DFT results

A W substitutional on Ta in TaMgLaSrO₆ (Pc) (at the defect's most favorable μ limit) was studied in r²SCAN with HSE06 band edges, where its defect formation energy with E_F halfway between the VBM and CBM equals -0.64 eV.
Within r²SCAN with HSE06 band edges, a Zr substitutional on Sc in pyrochlore Sc₂Si₂O₇ (at the defect's most favorable μ limit) is found to have a defect formation energy with E_F halfway between the VBM and CBM of -0.21 eV.
Sm on Sc's site in zircon-type ScVO4 (I41/amd) (in the growth that favours it most) was studied in r²SCAN with HSE06 band edges (remark: further charges may be stable), where its defect formation energy with E_F halfway between the VBM and CBM equals 0.51 eV.
Within r²SCAN with HSE06 band edges, a Rb-on-Na antisite in ReNa₃Rb₂O₆ (C2/m) (lattice site 2a (0 0 0), growth environment most favourable for its incorporation) is found to have a defect formation energy with E_F halfway between the VBM and CBM of 0.16 eV.
A Mo substitutional on vanadium in zircon-type VLuO₄ (at the defect's most favorable μ limit) was studied in r²SCAN with HSE06 band edges (remark: further charges may be stable), where its defect formation energy with E_F halfway between the VBM and CBM equals -0.84 eV.
Within r²SCAN with HSE06 band edges, Pr on Ba's site in BaGeSi3O9 (P-6c2) (in the growth that favours it most) is found to have a defect formation energy with E_F halfway between the VBM and CBM of 0.88 eV.
The Ca self-interstitial in Sc₂CaO₄ (Cmcm) (at the defect's most favorable μ limit) was studied in r²SCAN with HSE06 band edges (remark: further charges may be stable), where its defect formation energy with E_F halfway between the VBM and CBM equals 0.75 eV.
Within r²SCAN with HSE06 band edges, a N substitutional on O in xenotime ErPO₄ (at the defect's most favorable μ limit) is found to have a defect formation energy with E_F halfway between the VBM and CBM of 1.23 eV.